Calculated properties

compound & space group & case & theory & substitution energy [eV] \\
\hline
rhombohedral Sc$_3$Pd$_4$Ag & No. 166 & Ni substitutional on Pd (next to 3 Ag, 6 Pd and 5 Sc), 1/16 substitution & r2SCAN meta-GGA & 0.98 \\